Relaxed structures from a DFT study of these cases:
- bulk wurtzite Ga0.67Sc0.33N; ordered alloy with zigzag chains of the rarer cation, stress-free
- bulk AlB2-type ZrB2; stress-free
- a shorted capacitor of wurtzite Ga0.67Sc0.33N (0001) between B-ended ZrB2(0001) electrodes; 8 cation planes thick, ordered alloy with zigzag chains of the rarer cation, AlB2-type ZrB2 strained to fit the film, abrupt single-domain model

They can include metastable forms, forms that only their symmetry keeps from distorting, and reference structures, such as a clean host or a free molecule. Many lattices were held, and may come from another functional. Learned potentials proposed many of the starting structures, and made any amorphous part.

A periodic stack of film and electrode (24 B, 16 Ga, 24 N, 8 Sc and 9 Zr atoms), relaxed in r2SCAN+rVV10 with its third lattice vector free:
81
Lattice="5.7246 0 0 -2.8623 4.9581 0 2.8166 -1.6464 33.0881" pbc="T T T"
Ga 2.891 1.669 0.08
Ga 0.028 3.276 0.083
N 5.642 -0.006 1.902
N 2.929 1.734 1.988
N 0.067 3.212 1.99
Sc 1.915 -0.006 2.566
Ga 4.792 1.636 2.58
Ga 1.931 3.309 2.58
N 4.718 1.73 4.527
N 1.855 3.222 4.527
N 1.976 -0.003 4.67
Sc 5.671 -0.003 5.202
Ga 2.874 1.687 5.175
Ga 0.012 3.265 5.175
N 2.946 1.755 7.12
N 0.083 3.199 7.12
N 5.651 -0.002 7.29
Sc 1.98 -0.001 7.74
Ga 4.775 1.692 7.795
Ga 1.911 3.263 7.794
N 4.706 1.755 9.731
N 1.843 3.201 9.73
N 2.002 -0.001 9.839
Sc 5.682 -0.001 10.336
Ga 2.87 1.68 10.385
Ga 0.008 3.276 10.385
N 2.937 1.75 12.318
N 0.074 3.21 12.318
N 5.652 0.001 12.452
Sc 1.974 0.001 12.951
Ga 4.77 1.694 12.975
Ga 1.908 3.267 12.975
N 4.691 1.769 14.907
N 1.829 3.188 14.907
N 2.006 -0.001 15.058
Sc 5.659 -0.001 15.474
Ga 2.869 1.694 15.591
Ga 0.01 3.262 15.59
N 5.618 -0.007 17.538
N 2.929 1.752 17.532
N 0.067 3.193 17.531
Sc 1.921 -0.007 18.076
Ga 4.78 1.644 18.201
Ga 1.917 3.298 18.201
B 4.73 1.655 20.426
B 1.867 3.307 20.427
B 1.869 0.002 20.515
B 3.755 0.002 20.466
B 0.922 1.639 20.463
B 3.784 3.324 20.464
Zr 5.672 0.002 22.127
Zr 2.823 1.66 22.13
Zr -0.039 3.302 22.129
B 1.866 0.003 23.872
B 3.774 0.002 23.854
B 0.911 1.655 23.852
B 4.729 1.655 23.87
B 1.867 3.308 23.869
B 3.774 3.309 23.852
Zr 5.682 0.004 25.597
Zr 2.82 1.655 25.598
Zr -0.041 3.309 25.598
B 1.87 0 27.344
B 3.773 0.003 27.302
B 0.911 1.658 27.301
B 4.732 1.66 27.344
B 1.865 3.309 27.345
B 3.775 3.309 27.301
Zr 5.69 0.002 29.121
Zr 2.828 1.656 29.12
Zr -0.035 3.309 29.156
B 3.787 0 30.501
B 0.924 1.658 30.5
B 3.783 3.308 30.5
B 1.849 0.049 30.942
B 4.712 1.608 30.942
B 1.934 3.307 30.977
N 1.781 0.171 32.484
N 4.643 1.483 32.484
N 2.064 3.305 32.545
Sc -0.055 3.306 32.763
